La3Pd4As4 [Immm]
functional: DFT-r2SCAN
net magnetic moment: 0.00 μB per atom

InGa2N3 [Cmc21]
functional: the study of doping limits (r2SCAN, against HSE06's band edges)
n-type doping limit below the conduction-band bottom: -1.40 eV
p-type doping limit above the valence-band top: 0.07 eV